Zn₃HgCd₂S₆ [P3m1], -2% (101̄0) biaxial strain | r²SCAN | lowest optical phonon frequency at Γ (imaginary shown as negative): 20.23 cm-1
Ga₂Al₃ZnCa₃ [P6̄2m] | PBEsol | lowest optical phonon frequency at Γ (imaginary shown as negative): 113.9 cm-1 | phonon resistivity ρph perpendicular to c at T = 300 K: 46.27 uOhm cm | phonon-limited resistivity along the c axis at 300 K: 23.92 uOhm cm | EPC constant λ: 0.334 | electronic MFP λe (T = 300 K): 6.987 nm
GaIn₂P₃ [I4̄m2], under an applied pressure of 2 GPa | r²SCAN | lowest optical phonon frequency at Γ (imaginary shown as negative): 65.75 cm-1 | orientation-averaged phonon thermal conductivity at 300 K: 44.75 W/m·K | phonon thermal conductivity κph in the plane normal to c at 300 K: 48.84 W/m·K | isotropic average of the lattice thermal conductivity tensor at 300 K in the absence of isotopic disorder: 45.92 W/m·K
Ga₃Cu₂ [P3̄m1] | optB88-vdW | lowest optical phonon frequency at Γ (imaginary shown as negative): 68.94 cm-1